Computed values

Compound  Symmetry  System  Method  Result
Cs3 I1 O4 Te1  #156  -  DFT-r2SCAN  formation energy -1.53 eV/atom
CaTi5Ag  P6/mmm  -  DFT-r2SCAN  density 4.65 g/cm³; energy above competing phases 299 meV/atom; cohesive energy 3.84 eV/atom; states at Fermi level 1.02 per eV per atom
Cl7 Co1 Fe1 Ho1  #2  -  r²SCAN+U+rVV10  formation energy -1.65 eV/atom
Mg1 Ni5 Sc1  #160  -  DFT-r2SCAN  formation energy -0.30 eV/atom
InMoO3  P-1  -  DFT-r2SCAN  formation energy -1.84 eV/atom
Au3 Mo1 P2  #6  -  r²SCAN+rVV10  formation energy -0.24 eV/atom
Cd1 F4 Na4 O1  #139  -  DFT-r2SCAN  density 3.99 g/cm³; energy above competing phases 31 meV/atom; cohesive energy 3.75 eV/atom
Bi4 Hg1 Mg3 Sr2  #12  -  r²SCAN+rVV10  volume 31.7 Å³/atom
Bi2 C1  #3  -  r²SCAN+rVV10  volume 26.1 Å³/atom
β-KSiH3  Pnma  (210) surface  DFT-r2SCAN  ionization energy 4.26 eV
CdGaAlSnP4  I-4  -  DFT-HSE06  computed least direct gap 1.83 eV
B2 Co13 Th3  #191  -  DFT-r2SCAN  formation energy -0.15 eV/atom
Co4 Nb1 Sn2 Zr1(312) surface  #123  -  r²SCAN+rVV10  surface energy 2.43 J/m2
Mo1 O5 Si1 V1  #15  -  r²SCAN+U  formation energy -2.58 eV/atom
I1 Te2 Tl5  #140  -  r²SCAN+rVV10  net magnetic moment 0.00 μB/atom
Cd4 F5 P2 Rb3  #139  -  DFT-r2SCAN  formation energy -1.79 eV/atom